[the study of doping limits (r2SCAN, against HSE06's band edges)] SmInS3 (Pnma): p-type Fermi-level pinning energy above the valence-band maximum = 0.21 eV, upper limit of the Fermi level under n-type doping, measured down from the CBM = 0.19 eV
[the study of doping limits (r2SCAN, against HSE06's band edges)] Sr2SiO4 (Pnma): p-type Fermi-level pinning energy above the valence-band maximum = 0.50 eV, upper limit of the Fermi level under n-type doping, measured down from the CBM = -0.28 eV
[the study of doping limits (r2SCAN, against HSE06's band edges)] YCuSe2 (P2_1/c): p-type Fermi-level pinning energy above the valence-band maximum = -0.07 eV, upper limit of the Fermi level under n-type doping, measured down from the CBM = 1.01 eV, min(n-type doping limit below CBM, p-type doping limit above VBM) = -0.07 eV
[the study of doping limits (r2SCAN+rVV10, against HSE06's band edges)] BaSn2P2 (P4_2mc): p-type Fermi-level pinning energy above the valence-band maximum = 0.70 eV
[the study of doping limits (r2SCAN, against HSE06's band edges)] Mg2ZnO3 (Immm): p-type Fermi-level pinning energy above the valence-band maximum = 0.29 eV, upper limit of the Fermi level under n-type doping, measured down from the CBM = 0.92 eV
[the study of doping limits (r2SCAN, against HSE06's band edges)] KSbO2 (C2/c): p-type Fermi-level pinning energy above the valence-band maximum = 0.33 eV, upper limit of the Fermi level under n-type doping, measured down from the CBM = 0.11 eV
[the study of doping limits (r2SCAN+rVV10, against HSE06's band edges)] Tl2Cu2GeSe4 (Ibam): p-type Fermi-level pinning energy above the valence-band maximum = 0.04 eV, upper limit of the Fermi level under n-type doping, measured down from the CBM = -0.05 eV
[the study of doping limits (r2SCAN, against HSE06's band edges)] Zn6VO4(PO4)3 (P1): p-type Fermi-level pinning energy above the valence-band maximum = 1.79 eV
[the study of doping limits (r2SCAN, against HSE06's band edges)] alpha-LaB3O6: p-type Fermi-level pinning energy above the valence-band maximum = 1.28 eV
[the study of doping limits (r2SCAN, against HSE06's band edges)] Pb5MgTi2Nb2O15 (Cm): p-type Fermi-level pinning energy above the valence-band maximum = 1.39 eV
[the study of doping limits (r2SCAN, against HSE06's band edges)] Ti3SnO8 (Cmmm): p-type Fermi-level pinning energy above the valence-band maximum = 1.46 eV, upper limit of the Fermi level under n-type doping, measured down from the CBM = 0.13 eV
[the study of doping limits (r2SCAN, against HSE06's band edges)] α-Ga4GeO8 (C2/m): p-type Fermi-level pinning energy above the valence-band maximum = 2.16 eV, upper limit of the Fermi level under n-type doping, measured down from the CBM = 0.38 eV
[the study of doping limits (r2SCAN+rVV10, against HSE06's band edges)] Zn3As2 (P4_2/nmc): p-type Fermi-level pinning energy above the valence-band maximum = -0.33 eV, upper limit of the Fermi level under n-type doping, measured down from the CBM = 0.13 eV
[the study of doping limits (r2SCAN, against HSE06's band edges)] Cu2BeSiTe4 (I-4): p-type Fermi-level pinning energy above the valence-band maximum = -0.16 eV, upper limit of the Fermi level under n-type doping, measured down from the CBM = 0.79 eV, min(n-type doping limit below CBM, p-type doping limit above VBM) = -0.16 eV
[the study of doping limits (r2SCAN, against HSE06's band edges)] hexagonal GeO2: p-type Fermi-level pinning energy above the valence-band maximum = 1.39 eV
[the study of doping limits (r2SCAN, against HSE06's band edges)] Cu2HgSiSe3S (Pmn2_1): p-type Fermi-level pinning energy above the valence-band maximum = 0.09 eV, upper limit of the Fermi level under n-type doping, measured down from the CBM = 0.454 eV
[the study of doping limits (r2SCAN+rVV10, against HSE06's band edges)] Mg4Mo2O9 (P-3c1): p-type Fermi-level pinning energy above the valence-band maximum = 0.32 eV, upper limit of the Fermi level under n-type doping, measured down from the CBM = 0.38 eV
[the study of doping limits (r2SCAN+rVV10, against HSE06's band edges)] zinc-blende CdTe: p-type Fermi-level pinning energy above the valence-band maximum = -0.25 eV, upper limit of the Fermi level under n-type doping, measured down from the CBM = -0.28 eV, larger of the doping-limit offsets EC − E_lim(n) and E_lim(p) − EV = -0.25 eV
[the study of doping limits (r2SCAN+rVV10, against HSE06's band edges)] RbKTe2 (Pmc21): p-type Fermi-level pinning energy above the valence-band maximum = -0.74 eV
[the study of doping limits (r2SCAN, against HSE06's band edges)] cubic SrTiO3 (Pm-3m): p-type Fermi-level pinning energy above the valence-band maximum = 1.09 eV
[the study of doping limits (r2SCAN+rVV10, against HSE06's band edges)] CuGePS (Pca21): p-type Fermi-level pinning energy above the valence-band maximum = -0.54 eV, upper limit of the Fermi level under n-type doping, measured down from the CBM = 0.16 eV, min(n-type doping limit below CBM, p-type doping limit above VBM) = -0.54 eV
[the study of doping limits (r2SCAN, against HSE06's band edges)] ThSiO4 (I4_1/amd): p-type Fermi-level pinning energy above the valence-band maximum = 0.80 eV
[the study of doping limits (r2SCAN, against HSE06's band edges)] RaZrO3 (Pm-3m): p-type Fermi-level pinning energy above the valence-band maximum = 0.92 eV
[the study of doping limits (r2SCAN, against HSE06's band edges)] orthorhombic Ba2In2O5: p-type Fermi-level pinning energy above the valence-band maximum = 0.23 eV, upper limit of the Fermi level under n-type doping, measured down from the CBM = -0.32 eV
[the study of doping limits (r2SCAN+rVV10, against HSE06's band edges)] Sm2Se2S (Pnma): p-type Fermi-level pinning energy above the valence-band maximum = -0.19 eV, upper limit of the Fermi level under n-type doping, measured down from the CBM = -1.63 eV
[the study of doping limits (r2SCAN, against HSE06's band edges)] SrSnTeO6 (P312): p-type Fermi-level pinning energy above the valence-band maximum = 1.91 eV
[the study of doping limits (r2SCAN, against HSE06's band edges)] chalcopyrite AgGaTe2: p-type Fermi-level pinning energy above the valence-band maximum = -0.31 eV, upper limit of the Fermi level under n-type doping, measured down from the CBM = 0.32 eV
[the study of doping limits (r2SCAN, against HSE06's band edges)] Nd2O2(O2) (C2/m): p-type Fermi-level pinning energy above the valence-band maximum = 0.40 eV
[the study of doping limits (r2SCAN+rVV10, against HSE06's band edges)] Ga3O3N (Imm2): p-type Fermi-level pinning energy above the valence-band maximum = 2.59 eV, upper limit of the Fermi level under n-type doping, measured down from the CBM = -0.15 eV
[the study of doping limits (r2SCAN, against HSE06's band edges)] In2SnS (I-42d): p-type Fermi-level pinning energy above the valence-band maximum = 0.09 eV
[the study of doping limits (r2SCAN, against HSE06's band edges)] GeSeS (I2_12_12_1): p-type Fermi-level pinning energy above the valence-band maximum = 0.16 eV, upper limit of the Fermi level under n-type doping, measured down from the CBM = 0.24 eV
[the study of doping limits (r2SCAN+rVV10, against HSE06's band edges)] InAsTe3 (R3m): p-type Fermi-level pinning energy above the valence-band maximum = 0.30 eV, upper limit of the Fermi level under n-type doping, measured down from the CBM = -0.13 eV